Formula & Space group & System & Functional & Remark & Result \\
\hline
a Si vacancy near the interface of Al2O3 on Si(001) & - & 4.6 Å into the Si from interface 1, the upper (001) face of Si against Al2O3, at a site bonded to 4 Si & DFT (r2SCAN) & one site in one model; one charge is only metastable; a nearby site is lower; a lower state of another sort isn't counted; includes a wider rearrangement of the stack; not converged with the cell's size; the same calculation in HSE06 missed its lab check & thermodynamic transition level ε(+1/0) relative to the Si valence band maximum -0.14 eV \\
non-crystalline Al$_2$O$_3$ on the ($\bar{2}$01) plane of beta-phase Ga$_2$O$_3$ & - & Al atom (bonded to 4 O at 1.73 to 1.78 Å; 2.2 Å from the defect's centre; 2.9 Å into the amorphous Al2O3 from the interface) at an O vacancy (charge +2; 1.0 Å into the amorphous Al2O3 from the interface) in a stack & r2SCAN ΔSCF on HSE06 geometries & atoms' shifts narrowly missed their lab check; one small model of the interface; the glass has partly ordered; the frozen core made Al's shifts 12% off in test molecules & ΔE$_B$(Al 2p) relative to the same atom in the defect-free system 1.07 eV \\
bond-breaking step that turns adsorbed SiHI into adsorbed SiI plus hydrogen adatom on Co/Si-terminated CoSi$_2$(110) & - & - & rev-vdW-DF2 & this method missed its lab check & E$_{TS}$ − E$_{IS}$, with the adsorbed reactant as initial state 0.29 eV \\
WPt2 & Immm & - & hybrid DFT (HSE06) & not checked against measurements & A$_{FS}$ (sum of spin-up and spin-down) 32.6 Å⁻²; v$_F$ (Fermi-surface average) 7.88 ×10⁵ m/s; g(E$_F$), electronic density of states per atom at the Fermi level 0.458 states/(eV atom) \\
an O vacancy near the interface of nitrided SiO2 on the polar faces of 4H-SiC & - & 5.6 Å into the amorphous SiO2 from interface 1, the Si face, (0001), of 4H-SiC against nitrided SiO2, total charge 0, reaction: Si-Si + H2O → Si-OH + H-Si & DFT (r2SCAN) & one path at one site in one model; may include a change elsewhere in the stack; not checked against measurements & forward barrier height 1.10 eV; reverse reaction barrier 3.45 eV; total-energy change from initial to final state -2.34 eV \\
In-Ga-Zn oxide (amorphous, 2:3:1 metal atomic ratio) & - & O atom (bonded to 2 In and 1 Zn; 3.25 Å from the defect) at an O vacancy with one H 6.0 Å away (charge -1; as H on metal; the missing O was bonded to 1 In and 2 Ga; the metals nearest to the vacant site are In at 2.0 Å, Zn at 2.3 Å, Ga at 2.5 Å, Ga at 3.0 Å and In at 3.1 Å) & DFT (r2SCAN) & such values missed their lab check; a learned potential made the glass; it may ionize in a larger cell; metals trap two of the electrons, and in HSE06 such forms are almost never as stable as charge +1 & ¹⁷O quadrupolar coupling constant C_Q 5.30 MHz; asymmetry parameter η of the electric field gradient tensor 0.37 \\
cyclo[C(CH$_3$)CH$_2$CH$_2$CH$_2$CH]* on Ir(100) & - & - & rev-vdW-DF2 & - & ΔZPE of adsorption -0.07 eV; adsorbate net charge from Bader charge analysis -0.02 e; ΔΦ$_{ads}$ at an area of 1.19 nm² per adsorbate -0.97 eV; wavenumber of the stiffest harmonic adsorbate mode 3003 cm^-1 \\
clean RuO$_2$(110) surface & - & etch step *OH + *OH → *O + H2O(g) (H2O forming from OH and a neighbouring OH; once the site has reacted with 2 HBr), A = 1.18 nm² per surface cell & r2SCAN+rVV10 & not checked against measurements; a better way to the gas may need less; r2SCAN+rVV10's magnetism here may be an artefact; the initial surface may have a lower form & overall activation energy with desorption included, taken as the largest climb from any state to a later one 3.14 eV \\